DFT results

## AgCoRb₂H₆ (#164)
r²SCAN results
electron mass (in the ab plane): 1.5 m_e
electron mass (along c): 0.60 m_e

## PbBaGeS₄ (#11)
r²SCAN+rVV10 results
field gradient Vzz (Ge): 2.08 ×10²¹ V/m²
field gradient's asymmetry (Ge): 0.30
quadrupole coupling size (Ge): 9.84 MHz
highest NQR line (Ge): 1.63 MHz